First-principles data

Compound  Space group  Case  Method  Remark  Result
methylated amorphous SiO2 with 2.8 Si-CH3/nm² and 1.4 OH/nm² (model of SiOCH)  -  reaction O-H* + SiMe3(NMe2) → O-SiMe3* + HNMe2 (SiMe3(NMe2) = (dimethylamino)trimethylsilane), 1.45 nm² slab cell, gas phase at 10 Pa  transition-state theory on rev-vdW-DF2//r2SCAN+rVV10  this method missed its lab check on sticking probabilities; one patch of a glass that a learned potential made; the slab may have a lower form  Arrhenius activation energy at 250 °C, relative to the adsorbed state 0.58 eV; log10 of the rate constant from the adsorbed state in s⁻¹ at 250 °C 6.3; base-10 logarithm of the reverse rate coefficient in s⁻¹ at 250 °C 0.3; log10 of the reactive sticking coefficient at 250 °C -5.2
La2C2Cl  C2/c, #15  crystal structure from r²SCAN, cell edges b, c, a in order of increasing length  r2SCAN with spin–orbit coupling  -  ρλ product (constant mean free path, from the direction-averaged conductivity) 38.8 ×10⁻¹⁶ Ω m²